Calculated properties

At the WC level, MnAu6Cd (space group C2/m) shows a net spin moment of 0.52 Bohr magnetons per atom.
According to GGA-PBEsol, cubic SnCr$_{4}$S$_{8}$ (space group F$\bar{4}$3m, no. 216) (spins parallel) has a net spin moment of 0.89 Bohr magnetons per atom.
At the GGA-PBEsol level, rhombohedral ScSmP$_{2}$ (space group R$\bar{3}$m, no. 166) (on the lattice of LaScP2) shows a net spin moment of 1.30 Bohr magnetons per atom.
According to sX-LDA, monoclinic NiCuBaF$_{6}$ (space group C2, no. 5) has a net spin moment of 0.33 Bohr magnetons per atom.
According to LDA, cubic Ti$_{3}$GeO (space group Pm$\bar{3}$m, no. 221) (on the lattice of Ti3PbO) has a net spin moment of 0.19 Bohr magnetons per atom.
According to r²SCAN, tetragonal AlPtFe$_{2}$C (space group P4/mmm, no. 123) has a net spin moment of 0.89 Bohr magnetons per atom.
At the HSE06 level, BaSrCaFeO6 (space group P4/nmm) shows a net spin moment of 0.40 Bohr magnetons per atom.
At the LDA+U level, rhombohedral Ti$_{2}$NiFeO$_{6}$ (space group R3, no. 146) shows a net spin moment of 0.60 Bohr magnetons per atom.